DFT results

* fluorinated monoclinic HfO2(-111) surface at a F coverage of 18.3 nm⁻², reaction Hf(OH)2* + 2 F* → Hf vacancy + HfF2(OH)2(g) at a top Hf atom (originally bonded to 6 F; already out on the surface, 6.3 Å from its lattice site), 1.31 nm² supercell with the surface rebuilt: rev-vdW-DF2//r²SCAN+rVV10 (remark: not checked against measurements; the surface has many rebuilt forms, and lower ones may exist; the surface is metastable, as it has a lower form) etch product desorption energy 2.35 eV
* SnF4(001) facet, reaction Sn(THF)2* + 4 F* → Sn vacancy + SnF4(THF)2(g) at a top Sn atom (originally bonded to 6 F), in-plane supercell area: 1.65 nm2: HSE06-D3(BJ)//r²SCAN+rVV10 (remark: not checked against measurements; a state may be metastable) etch product desorption energy 3.52 eV